Computed values

Task: estimate the SevenNet-l3i5 (machine-learned potential) result for Ni2RhAl5 in Imm2, No. 44.
Answer: formation energy -0.6 eV/atom

Q: What does MS1 give for C2H6S6 in P2_1/c, No. 14 (remark: doubtful: it includes the strain energy of another functional's geometry)?
A: The formation energy is 0.0 eV/atom.

Q: What does r2SCAN meta-GGA give for HfZrSiO6 in I4mm, No. 107?
A: The formation energy is -3.0 eV/atom.

Q: What does BLYP give for Mg4Au3Ga in R-3m, No. 166?
A: The formation energy is -0.6 eV/atom.

Task: estimate the PET-OMat-S (machine-learned potential) result for SrPdSn2 in Cmcm.
Answer: formation energy -0.7 eV/atom

Task: estimate the MACE-MPA-0 (machine-learned potential) result for ordered Hf1.5Zr0.5P2O in Amm2, No. 38.
Answer: formation energy -1.6 eV/atom

Task: estimate the DFT (PBEsol) result for NiCuAl2 in P4/mmm.
Answer: formation energy -0.5 eV/atom

Q: What does HSE06 hybrid DFT give for Pb2CdTe3 in I4/mmm, No. 139?
A: The formation energy is -0.4 eV/atom.

Task: estimate the HSE06 hybrid DFT result for ScMo5 in C2/m, No. 12.
Answer: formation energy 0.1 eV/atom

Task: estimate the r2SCAN meta-GGA result for BiSbOS2 in Cmc21.
Answer: formation energy -0.7 eV/atom

Task: estimate the vdW-DF2 result for Hf2Ir in I4/mcm, No. 140 (remark: doubtful: it includes the strain energy of another functional's geometry).
Answer: formation energy -0.7 eV/atom

Q: What does rMS-RPBEl give for C17H10N5O8Te4 in P-1 (remark: doubtful: it includes the strain energy of another functional's geometry)?
A: The formation energy is 0.0 eV/atom.

Task: estimate the SCAN+rVV10 result for cubic perovskite PbZrO3.
Answer: formation energy -2.7 eV/atom

Q: What does r2SCAN meta-GGA give for TiCo2NiSi5 in P3m1, No. 156?
A: The formation energy is -0.5 eV/atom.

Q: What does HSE06 hybrid DFT give for Y4O3 in I4/mmm, No. 139 (remark: doubtful: it includes the strain energy of another functional's geometry)?
A: The formation energy is -2.5 eV/atom.

Q: What does WC give for Pb5HgS3Te3 in P3m1?
A: The formation energy is -0.4 eV/atom.